According to r2SCAN+U, CaMg14FeO16 in Pmmm, no. 47 has a mean electron mass of 0.37 electron masses.

At the r2SCAN+U level, CaCrF4 in I4/mcm, no. 140 shows a mean electron mass of 4.40 electron masses.

According to r2SCAN+rVV10, TlCu2Br2Cl in Cmcm has a mean electron mass of 0.63 electron masses.

According to DFT (r2SCAN), SrAg2F8 in I422 has a mean electron mass of 4.90 electron masses.

At the r2SCAN+U level, Li4MnHfO6 in C2, no. 5 shows a mean electron mass of 2.60 electron masses.

According to DFT (r2SCAN), AgPd2O3 in P-3m1, no. 164 has a mean electron mass of 0.68 electron masses.

According to r2SCAN+U, monoclinic brownmillerite Ca2Co2O5 in P2/c, no. 13 has a mean electron mass of 5.20 electron masses.

At the r2SCAN+rVV10 level, TlAg2IrCl6 in R-3, no. 148 shows a mean electron mass of 0.98 electron masses.

According to r2SCAN+U, Cu2MgMn3O8 in P4332 has a mean electron mass of 2.10 electron masses.

At the r2SCAN+rVV10 level, RbGaHfSe3 in P21/m, no. 11 shows a mean electron mass of 0.59 electron masses.

At the r2SCAN+rVV10 level, tribasic lead sulfate (Pb4O2(SO4)(OH)2) shows a mean electron mass of 0.89 electron masses.

At the r2SCAN+rVV10 level, FeS6F2 in P-1 shows a mean electron mass of 1.10 electron masses.